Calculated properties

According to rev-vdW-DF2, substrate-free 1L 2H-WSe2 with one Cu adatom (remark: not checked against measurements) has a zero-charge defect formation energy, bulk fcc copper reservoir of 2.58 eV. According to HSE06 hybrid DFT, Ti substituting for W in free-standing monolayer 2H-WS2 (remark: a lower bound, as the guest's own compounds aren't counted; not checked against measurements) has a neutral-state formation energy at W-rich chemical potentials, with hexagonal close-packed titanium as the Ti source of -0.25 eV and a neutral-state formation energy at S-rich chemical potentials, with hexagonal close-packed titanium as the Ti source of -3.00 eV. At the HSE06 hybrid DFT level, Ag substituting for Se in free-standing monolayer 2H-MoSe2 (remark: not checked against measurements) shows a formation energy when neutral (from fcc Ag and solid Se) of 3.06 eV. According to rev-vdW-DF2, substitutional W–S vacancy complex, with W at the Mo site, in freestanding monolayer 2H-MoS2 (remark: a lower bound, as the guest's own compounds aren't counted; not checked against measurements) has a formation energy of the neutral defect under Mo-rich conditions, with μ_W referenced to bcc W of 1.67 eV and a formation energy of the neutral defect under S-rich conditions, with μ_W referenced to bcc W of 0.34 eV. At the HSE06 hybrid DFT level, an adatom of Na on free-standing monolayer 2H-MoTe2 (remark: not checked against measurements) shows an E^f[D^0] with bcc Na as the Na reservoir of 0.01 eV. According to rev-vdW-DF2, lead atom replacing indium in a free-standing InSe monolayer (remark: a lower bound, as the guest's own compounds aren't counted; not checked against measurements) has a neutral defect formation energy (In-rich, Pb from fcc Pb) of 1.19 eV and a neutral defect formation energy (Se-rich, Pb from fcc Pb) of 0.30 eV.